Compound, Space group, Theory, Result
Ca2Gd3Bi3TeO13, "C2/m, monoclinic", HSE06, ΔEf -2.3 eV per atom
WIr2, Pnma, r2SCAN, mean atomic volume 15 Å³ per atom